Computed values

Q: What does GGA-PBEsol give for Sr2Y2O5 in P4/mmm, tetragonal?
A: The atomic volume is 17 Å³/atom.

Q: What does r2SCAN meta-GGA give for Ta3TiV2Pt2 in I4mm, tetragonal?
A: The heat of formation is -0.4 eV per atom.

Q: What does HSE06 hybrid DFT give for MgScNO in Pbcm, orthorhombic?
A: The cell parameter a is 7.298 Å, the unit-cell edge length b is 6.141 Å, the c is 4.393 Å, the volumetric mass density is 3.349 g cm⁻³, the average distance from each atom to its closest neighbor is 2.053 Å and the distance from nitrogen to the closest atom in its first coordination shell is 2.090 Å.

Q: What does rev-vdW-DF2 give for Zr2Sn2S5Se3 in P3m1 (at 2 GPa)?
A: The atomic volume is 23 Å³/atom.

Q: What does r2SCAN meta-GGA give for Sr3Fe2O4F2 in I4/mmm, tetragonal?
A: The heat of formation is -2.7 eV per atom.

Q: What does PBEsol+DMFT give for Co3Ir2Si5 in C2/m, monoclinic (+1.6% uniaxial strain along [100], other dimensions held)?
A: The highest long-lived on-site d-electron moment in the paramagnetic (PM) phase is 0.227 μ_B, the maximum instantaneous local moment of a d shell is 1.368 μ_B and the quasiparticle mass renormalization is 1.237.

Q: What does HSE06+D3 give for Hf2SnS2Se4 in P3m1, trigonal?
A: The atomic volume is 25 Å³/atom.

Task: estimate the HSE03 result for GdPd2Si2 in I4/mmm (-1.5% uniaxial strain along [001]).
Answer: atomic volume 17 Å³/atom

Task: estimate the r2SCAN meta-GGA result for Hf5CoZn4 in P4/mmm, tetragonal.
Answer: bulk modulus K 133 GPa

Task: estimate the DFT-LDA result for In7GaSe4S4 in P3m1, trigonal.
Answer: direction-averaged hole mass mh (harmonic mean) 0.200 m_e

Task: estimate the HSE06 hybrid DFT result for LiIn5S4Se4 in P-42m (-1% uniaxial strain along [110]).
Answer: computed lowest direct band-gap energy E_dir 2.109 eV

Task: estimate the N12-SX result for Li2PbGeS3Se in Cmm2, orthorhombic (Cm order with 44% unlike pairs) (remark: doubtful: it includes the strain energy of another functional's geometry).
Answer: total energy with respect to the Cm configuration with 50% unlike-atom pairs 1.473 meV per atom